Simulation summary

| Compound | Symmetry | observed | Functional | Result |
|---|---|---|---|---|
| PtCuGa$_{2}$ | #119 | - | DFT-r2SCAN | density 11.79 g/cm³; mean distance to the nearest neighbour 2.670 Å; lattice constant a 3.776 Å; lattice constant c 7.860 Å; mean distance from the Pt site to its 12 nearest neighbours 2.707 Å |
| Mg2CdPt3Zn2 | Immm | - | DFT-r2SCAN | density 11.70 g/cm³; mean distance to the nearest neighbour 2.699 Å; lattice constant a 3.776 Å; lattice constant b 4.081 Å; lattice constant c 16.16 Å; mean distance from the Pt site to its 12 nearest neighbours 2.824 Å |
| GaAl$_{2}$Sb$_{3}$ | #157 | - | DFT-r2SCAN | density 4.625 g/cm³; mean distance to the nearest neighbour 2.664 Å; lattice constant a 7.523 Å; lattice constant c 7.163 Å; mean distance from the Sb site to its 4 nearest neighbours 2.669 Å |
| MoGeSi | #15 | - | DFT-r2SCAN | density 7.651 g/cm³; mean distance to the nearest neighbour 2.571 Å; lattice constant a 4.683 Å; lattice constant b 8.315 Å; lattice constant c 4.964 Å; β of the conventional cell 118.0 ° |
| titanium (Ti) | #70 | Ti (P63/mmc): density 4540 kg/m³ (at STP) | DFT-r2SCAN | density 4.606 g/cm³; mean distance to the nearest neighbour 2.766 Å; lattice constant a 2.861 Å; lattice constant b 5.155 Å; lattice constant c 9.360 Å; mean distance from the Ti site to its 10 nearest neighbours 2.858 Å |
| Sr$_{2}$AgGa | #38 | - | DFT-r2SCAN | density 4.630 g/cm³; mean distance to the nearest neighbour 2.978 Å; lattice constant a 4.707 Å; lattice constant b 4.703 Å; lattice constant c 11.43 Å; mean distance from the Ga site to its 2 nearest neighbours 2.681 Å |
| Zn$_{5}$CdTe$_{5}$Se | #8 | - | DFT-HSE06 | density 5.514 g/cm³; mean distance to the nearest neighbour 2.618 Å; lattice constant a 21.55 Å; lattice constant b 4.335 Å; lattice constant c 7.506 Å; β of the conventional cell 96.63 ° |
| Be$_{3}$ZnAt$_{8}$ | #5 | - | r2SCAN+D3(BJ) | density 6.391 g/cm³; mean distance to the nearest neighbour 2.543 Å; lattice constant a 8.887 Å; lattice constant b 11.65 Å; lattice constant c 8.896 Å; β of the conventional cell 90.85 ° |
| ZnYSn$_{2}$ | #139 | - | DFT-r2SCAN | density 7.013 g/cm³; mean distance to the nearest neighbour 3.075 Å; lattice constant a 4.348 Å; lattice constant c 9.810 Å; mean distance from the Zn site to its 12 nearest neighbours 3.210 Å |
| Ca$_{4}$Pt$_{2}$FeNiN$_{2}$ | #139 | - | DFT-r2SCAN | density 6.558 g/cm³; mean distance to the nearest neighbour 2.316 Å; lattice constant a 7.013 Å; lattice constant c 7.136 Å; mean distance from Ni to its 2 nearest neighbours 1.783 Å; mean distance from Fe to its 2 nearest neighbours 1.785 Å |
| Nb$_{2}$Se | #129 | - | r2SCAN+D3(BJ) | density 7.821 g/cm³; mean distance to the nearest neighbour 2.710 Å; lattice constant a 3.382 Å; lattice constant c 9.833 Å; mean distance from the Nb site to its first shell of neighbours 3.017 Å |
| AuPdAgIn | #47 | - | DFT-r2SCAN | density 12.53 g/cm³; mean distance to the nearest neighbour 2.853 Å; lattice constant a 3.908 Å; lattice constant b 4.157 Å; lattice constant c 4.291 Å; mean distance from the Au site to its 12 nearest neighbours 2.914 Å |
| In$_{6}$Al$_{2}$N$_{5}$As$_{3}$ | #8 | - | DFT-r2SCAN | density 5.991 g/cm³; mean distance to the nearest neighbour 2.178 Å; lattice constant a 12.47 Å; lattice constant b 3.625 Å; lattice constant c 13.01 Å; β of the conventional cell 102.1 ° |
| hafnium titanate (HfTiO$_{4}$) | #13 | HfTiO4 (Pbcn): density 7.21 g/cm³ | DFT-r2SCAN | density 6.328 g/cm³; mean distance to the nearest neighbour 1.948 Å; lattice constant a 5.475 Å; lattice constant b 5.488 Å; lattice constant c 5.749 Å; β of the conventional cell 118.1 ° |
| BaHfP2O8 | C2/m | - | DFT-HSE06 | density 4.636 g/cm³; mean distance to the nearest neighbour 1.678 Å; lattice constant a 8.643 Å; lattice constant b 5.305 Å; lattice constant c 7.910 Å; β of the conventional cell 92.77 ° |
| Nb4ZnSnC2 | P-6m2 | - | DFT-PBEsol | density 8.091 g/cm³; mean distance to the nearest neighbour 2.351 Å; lattice constant a 3.169 Å; lattice constant c 13.68 Å; mean distance from the Sn site to its 12 nearest neighbours 3.064 Å |